Simulation summary

r2SCAN+rVV10 gives the etch step *RuF3 + *F → RuF4(g) (the Ru is an adatom, and takes F from the terrace) on Ru(0001) with 4.0 F per nm² on its terrace (1.01 nm² cell) (remark: a structure isn't fully relaxed) a zero-point energy correction to the barrier height of -0.01 eV.
HSE06 on r2SCAN geometries gives an In atom (bonded to 4 O; to 5 O without the defect; 3.92 Å from the defect) at an O vacancy (charge +2; the missing O was bonded to 2 In, 1 Ga and 1 Zn; nearest metals Zn at 1.8 Å, Ga at 2.5 Å, In at 2.6 Å, In at 2.7 Å and Zn at 3.5 Å) in In-Ga-Zn oxide (amorphous, 4:2:3 metal atomic ratio) (remark: such values missed their lab check, which had only other elements; a learned potential made the glass; the structure isn't a minimum in HSE06) a ¹¹⁵In NQCC (C_Q) of -381 MHz.
PBEsol + defect scattering theory gives a substitutional Se impurity (Se(Ta)) in tantalum metal (Im-3m, #229) a dρ_0/dc (c → 0) of 6.20 μΩ cm per at.%.
DD-RSH-CAM (Thomas-Fermi range) predicts that amorphous InSiZnO with metal composition In:Si:Zn = 3:1:2 in atomic ratio (remark: a learned potential made the glass; not checked against measurements; this method's gaps are too wide, to judge by measurements on In-Ga-Zn oxides; larger cells give narrower gaps) has a computed band gap with tail states of 4.30 eV.
PBEsol ΔSCF on r2SCAN+rVV10 geometries gives a surface O atom (bonded to Si, and to Zr of the adsorbate; 0.5 Å below the adsorbate-free surface's top heavy atom) beside reacted ZrCl4 (split into Cl3Zr (on O) and Cl (on Si)) on amorphous SiO2 with 4.1 Si-CH3 groups/nm² (coverage = 0.69/nm2) (remark: its lab check passed, but had no case like this; one small patch, and a learned potential made the glass; other products may be lower) an O 1s core ionization energy (relative to the vacuum level of the surface with no adsorbate, calibrated using one experimental peak) of 536.67 eV and a ΔBE(O 1s) vs. the substrate peak of -0.64 eV.
PBE0-D3(BJ)//ωB97X-D3(BJ) gives the gas-phase dissociative ionization e⁻ + GeCl2(OMe) → GeCl2 + OCH3⁺ (rearranged) + 2 e⁻ (remark: not checked against measurements) a thermochemical threshold at 0 K of 8.98 eV.
LAK on r2SCAN geometries predicts that an O atom (bonded to 1 In and 3 Zn at 1.95 to 2.07 Å) in In-Ga-Zn oxide (amorphous, 1:3:6 metal atomic ratio) (undefected host, quenched structure no. 1) (remark: such values missed their lab check; a learned potential made the glass) has an electric quadrupole coupling constant C_Q of the O-17 nucleus of -3.31 MHz.
scalar-relativistic PBE0 predicts that a free pair of neutral aluminum and sulfur atoms (lowest state found, classical two-body scattering using the repulsive portion of V(R), COM collision energy) (remark: not checked against measurements) has a diffusion cross-section Q⁽¹⁾ at E = 100 eV of 2.86 Å², a diffusion cross-section Q⁽¹⁾ at E = 300 eV of 1.51 Å², a diffusion cross-section Q⁽¹⁾ at E = 1000 eV of 0.696 Å² and a diffusion cross-section Q⁽¹⁾ at E = 3000 eV of 0.280 Å².
HSE06 on r2SCAN geometries predicts that a Zn atom (bonded to 4 O; 1.97 Å from the defect) at an O vacancy (charge +2; the missing O was bonded to 1 In, 1 Ga and 1 Zn; nearest metals Zn at 2.0 Å, In at 2.3 Å, Ga at 2.9 Å, Zn at 3.2 Å and Ga at 3.3 Å) in a-InGaZnO4 (low density, 4.75 g/cc) (remark: such values missed their lab check; a learned potential made the glass) has a ⁶⁷Zn quadrupole coupling C_Q (eQV_zz/h) of 26.9 MHz.
r2SCAN+rVV10//rev-vdW-DF2 predicts that the surface reaction Al(CH3)Cl_ads → AlCl_ads + CH3_ads on Al3Ti(110), Al termination (remark: the same calculation in rev-vdW-DF2 missed its lab check; the top lies below the separated reactants or products) has an energy barrier for the surface reaction from the adsorbed initial state of 0.44 eV.
HSE06-D3(BJ) on r2SCAN+rVV10 geometries gives a 5-layer stack of MoS2 in AbA CaC BcB CbC BaB stacking (sites lettered from the bottom, anions in capitals) (remark: not checked against measurements) an electrostatic potential of the top vacuum region relative to the bottom one of 51.8 mV and an out-of-plane polarization P_2D (positive upward) of 0.459 pC/m.
r2SCAN gives an O atom (neighbours Ga at 1.92 Å (which has 3 O), In at 2.15 Å (5 O), In at 2.23 Å (6 O), In at 2.39 Å (6 O); 3.2 Å from the defect) at an O vacancy (charge 0; the missing O was bonded to 1 In, 1 Ga and 1 Zn; nearest metals Ga at 1.5 Å, In at 1.9 Å, Zn at 2.5 Å, Ga at 3.4 Å and Zn at 3.5 Å) in In-Ga-Zn oxide (amorphous, 2:1:1 metal atomic ratio) (remark: not checked against measurements; a learned potential made the glass; with the core hole its sign may differ) an O 1s binding energy shift in the initial-state approximation, relative to the O mean in the pristine film of -0.28 eV and an initial-state O 1s core-level binding energy shift relative to the same atom in the defect-free structure of -0.33 eV.
B3LYP-D4/C-PCM gives the first intermediate in the aqueous cleavage of the Si-O bond of Si(NHSiH3)(OSiH3)(OH)-OSiH3 (a cluster model of silicon oxynitride) by HF (3 further explicit waters, etchant at 1 mol/L, associative path; at this point: adduct) a Si–O(leaving group) distance of 1.797 angstrom, a d(Si–F) of the new bond of 1.740 angstrom and a bond angle between the newly attached and departing groups of 179 deg.
HSE06 (partly with r2SCAN force constants) + T-matrix and Boltzmann transport gives a Ge dopant on a Be site (Ge(Be)) in bromellite (beryllia) (charge state +2, free-carrier scattering neglected, defect concentration 1 × 10²⁰ cm⁻³, directionally averaged) (remark: the same calculation in r2SCAN missed its lab check on dopants that give free carriers) a LTC at 300 K with the defect modelled solely by its mass difference ΔM of 198 W m-1 K-1.
harmonic transition-state theory on optB88-vdW//rev-vdW-DF2 gives bond scission in adsorbed cyclo[CH2CH2CHCHCH] yielding CpH(ads) and H(ads) on NiAl(110) with a terminating layer of Al and Ni (remark: the same calculation in rev-vdW-DF2 missed its lab check on barriers) a log10 of the rate constant of the forward reaction in s⁻¹ at 200 °C of 7.6, a log10 of the rate constant of the forward reaction in s⁻¹ at 300 °C of 8.6, a log10 of the rate constant of the forward reaction in s⁻¹ at 400 °C of 9.4 and a common logarithm of the rate constant of the back reaction in s⁻¹ per site, at 300 °C and unit coverages of 9.2.
PBEsol ΔSCF on r2SCAN+rVV10 geometries predicts that a Cl atom (bonded to Mo, and to Ir of the surface; Cl-Mo 2.42 Å, Cl-surface Ir 2.44 Å) of intact adsorbed MoO2Cl2 on uncovered (111) face of iridium (coverage = 0.98/nm2) (remark: its lab check passed, but had no case like this; partly dissociated, with a bond stretched by over 18%; at best metastable, as a reacted form is lower) has a Cl 2p3/2 core-electron binding energy (CEBE) from E_F on a scale anchored to one measured line of 198.57 eV.
r2SCAN+rVV10 gives La/Ta co-doped tetragonal ZrO2 (P42/nmc) with 6.25% La and 6.25% Ta on the cation sites (ε_xx = ε_yy = +2% referred to the polar phase's (001) plane, this phase's own lowest-energy orientation, one SQS realization, Zr28La2Ta2O64) (remark: the tetragonal cell is distorted, and is tetragonal only on average) an effective coordination number of O of 2.9 and a mean bond distance of O to its bonded neighbours of 2.128 angstrom.
rev-vdW-DF2 predicts that Ta–ligand bond scission (Ta((CH3)3CN)(NH)* → Ta(NH)* + (CH3)3CN*) on the N termination of ε-TaN(10-11) (remark: this method missed its lab check; the saddle has no imaginary mode on a rigid slab) has an energy barrier for the surface reaction from the adsorbed initial state of 1.29 eV.
rev-vdW-DF2 predicts that a layer of adsorbed SiF on Si-terminated HfSi(210) (lattice parameters b < c < a) (lateral cell area: 1.07 nm²) (remark: lies above a mixture of thinner and denser layers in rev-vdW-DF2) has a work function of the adsorbate-covered surface at 1.9 per nm² of 4.66 eV, a Bader net charge per adsorbed species (mean) at 1.9/nm² of -0.42 e, a work function of the adsorbate-covered surface at 5.6 per nm² of 5.87 eV and a Bader net charge per adsorbed species (mean) at 5.6/nm² of -0.27 e.
optB88-vdW//rev-vdW-DF2 gives Mo(CH3NCH2)* → Mo* + CH3NCH2* on the Mo(321) surface (remark: this method puts whole depositions too far uphill) a ΔE of reaction with adsorbates at infinite separation of 0.06 eV.
HSE06 on r2SCAN geometries gives an O atom (bonded to 2 In and 1 Ga at 1.86 to 2.14 Å) in In-Ga-Zn oxide (amorphous, 10:1:1 metal atomic ratio) (undefected host, quenched structure no. 1) (remark: such values missed their lab check; a learned potential made the glass) an electric quadrupole coupling constant C_Q of the O-17 nucleus of 4.45 MHz.
CCSD(T)//PBE0-D3(BJ) gives the gas-phase reaction AlMe2(NHMe) → AlHMe2 + HN=CH2 (remark: not checked against measurements; the saddle lies below the separated products) a single-step enthalpy barrier at 298 K of 167.4 kJ/mol.
RPBE ΔSCF on r2SCAN+rVV10 geometries gives a Cl atom (bonded to H, and to Ru of the surface) of intact adsorbed HCl on bare, unpassivated (110) RuAl (coverage = 1.00/nm2) (remark: its lab check passed, but had no case like this; at best metastable, as a reacted form is lower) a Cl 2p3/2 core-electron binding energy (CEBE) from E_F on a scale anchored to one measured line of 200.64 eV.
HSE06-D3(BJ)//r2SCAN+rVV10 predicts that MoO2Cl2 adsorbed on a full inhibitor layer of chlorotrimethylsilane (bound by SiMe3Cl + H* → SiC3H9* + HCl; 2.7 per nm²) on non-crystalline Al2O3 with 7.2 surface OH groups per square nanometer (slab cell with a surface area of 1.11 nm²) (remark: not checked against measurements; one patch of a glass that a learned potential made; the slab has a lower form) has an energy of molecular adsorption, with negative values meaning bound of -0.73 eV.
r2SCAN+rVV10 predicts that wurtzite GaN with In on 8.33% of the cation sites (stress-free, one quasi-random Ga44In4N48 cell) (remark: this method missed its lab check) has a high-frequency dielectric constant perpendicular to the c axis of 5.55 and an electronic contribution-only relative permittivity ε_∞,33, 3 ∥ c of 5.72.
r2SCAN ΔSCF on HSE06 geometries predicts that the mean line of the regular Si atoms inside the amorphous Si2N2O in a stack of Si2N2O on (001) silicon (remark: one small model of the interface; the frozen core made Si's shifts 12% too large in test molecules; includes this model's interface dipole) has a Si 2p core-level shift with respect to the mean binding energy in the silicon interior of 2.94 eV.
rev-vdW-DF2 + harmonic transition-state theory gives H migration at Pd(111) (toward the bulk) (without tunnelling corrections, from the most favourable site in the first 2.15 Å below the surface to the most favourable one 2.15–4.3 Å deep, 1.7 H atoms/nm²) a log₁₀[k(200 °C)/s⁻¹] of 9.2, a log₁₀[k(300 °C)/s⁻¹] of 9.8 and a log₁₀[k(400 °C)/s⁻¹] of 10.3.
rev-vdW-DF2 predicts that the reaction CH2CHC* → CHCHC* + H* on Rh(111) (remark: not checked against measurements) has a ΔE of reaction with adsorbates at infinite separation of 0.02 eV.
r2SCAN on HSE06 geometries gives a Zr interstitial (Zr(i)) in monoclinic zirconium oxide (P2_1/c, #14) (charge +3, spin 1/2, about C1 symmetry, nucleus: O with 4 Zr at 2.03 to 2.25 Å, 2.03 Å from the atom with the most spin) (remark: in a test radical the isotropic part was over 25% off the all-electron value) an isotropic part of the ¹⁷O hyperfine tensor of -3.45 MHz and a ¹⁷O anisotropic hfi parameter (A∥ − a)/2 of -3.82 MHz.
r2SCAN+rVV10 predicts that a lone Li atom on free-standing trigonal-prismatic (1H) monolayer MoS2 with two O replacing the stacked S pair of one column (activated state for permeation through the membrane) (remark: the spin state depends on the k-mesh) has a local magnetic moment on the Li atom from Hirshfeld partitioning of 0.07 μB and a total magnetic moment of 3 μB.
ωB97M-V//ωB97X-D3(BJ) predicts that the gas-phase dissociation Ni(EtCp)2⁺ → Ni(EtCp) + EtCp⁺ (remark: not checked against measurements; a ground state's spin is unsure) has an energy of dissociation at 0 K of 5.14 eV.
r2SCAN ΔSCF on r2SCAN+rVV10 geometries predicts that a C atom (in C3H7Cl2Si; bonded to 3 H and C) of reacted Si(nPr)Cl3 (split into C3H7Cl2Si (on O) and Cl (on Hf)) on non-crystalline HfO2 carrying 6.7 OH per nm² of surface (coverage = 0.84/nm2) (remark: not checked against measurements; one small patch, and a learned potential made the glass; other products may be lower) has a core-level C 1s binding-energy shift (relative to C bonded to 3 H and C in gaseous Si(nPr)Cl3) of -1.30 eV, an initial-state part of the C 1s shift (relative to C bonded to 3 H and C in gaseous Si(nPr)Cl3) of -0.71 eV and a final-state (screening) part of the C 1s shift (relative to C bonded to 3 H and C in gaseous Si(nPr)Cl3) of -0.59 eV.